the OSr2Te(1 1 0) surface (space group Cmcm) (4.1 Å thick film) was studied in HSE06 hybrid DFT, where its theoretical direct band gap equals 2.579 eV.

the ClLaSe(1 0 0) surface (space group Pnma) (18.8 Å thick film) was studied in GGA-PBEsol, where its theoretical direct band gap equals 1.241 eV.

Within r2SCAN meta-GGA, ScRuIn (space group I4mm) is found to have a theoretical direct band gap of 0.526 eV.

Within r2SCAN meta-GGA, the GaInTe2(1 0 1) surface (space group I4/mcm) (7.8 Å thick film) is found to have a theoretical direct band gap of 0.750 eV.

the MgPbSe2(11-20) surface (space group R3m) (12.0 Å thick film) was studied in HSE06 hybrid DFT, where its theoretical direct band gap equals 2.161 eV.

InScSe3Zn (space group P21/m) was studied in HSEsol, where its theoretical direct band gap equals 2.021 eV.

Within HISS, the AgFPbSe(1 0 0) surface (space group P4/nmm) (12.3 Å thick film) is found to have a theoretical direct band gap of 2.504 eV.

Within HSE06 hybrid DFT, the (110) surface of B2PAs (space group I-42d) (8.2 Å film) is found to have a theoretical direct band gap of 1.563 eV.